First-principles data

hydroxylated wurtzite ZnO(0001), with 5.6 bridging OH per nm², surface Zn atom (bonded to 4 O; 1.3 Å below the adsorbate-free surface's top heavy atom) beside the adsorbed product of the step O-H* + Sn(OMe)4 → O-Sn(OMe)3* + MeOH, coverage 0.92 per nm² / HSE06 ΔSCF on r2SCAN+rVV10 geometries (remark: its lab check passed, but had no case like this; the slab has an unscreened polarization field; the slab's own field lowers the top's lines by roughly 0.2 eV against the substrate's; the product may have lower forms) / Zn 2p3/2 binding energy shift relative to the substrate peak: 0.78 eV
OH-terminated amorphous InGaZnO4 (6.9 OH nm⁻²), Zn atom (bonded to 3 O of the surface) of the adsorbed product of the step O-H* + O-ZnEt* → (O)2Zn* + C2H6 (earlier: ZnEt2 binds at O-H and loses Et as C2H6), 0.86 nm⁻² coverage / HSE06 ΔSCF on r2SCAN+rVV10 geometries (remark: not checked against measurements; one small patch, and a learned potential made the glass; the surface is metastable, as it has a lower form; the product may have lower forms) / Zn 2p3/2 BE shift referenced to Zn bonded to 2 C in the free diethylzinc molecule: -0.95 eV
fully H-terminated diamond(111), one H per top-layer C, Zn atom (in C2H5Zn; bonded to C, and to C of the surface) of the adsorbed product of the step C-H* + ZnEt2 → C-ZnEt* + C2H6, 1.14 nm⁻² coverage / r2SCAN ΔSCF on r2SCAN+rVV10 geometries (remark: not checked against measurements; the product may have lower forms) / Zn 2p3/2 BE shift referenced to Zn bonded to 2 C in the free diethylzinc molecule: -2.06 eV / initial-state part of the Zn 2p3/2 shift (relative to Zn bonded to 2 C in gaseous ZnEt2): -0.30 eV / final-state (screening) part of the Zn 2p3/2 shift (relative to Zn bonded to 2 C in gaseous ZnEt2): -1.76 eV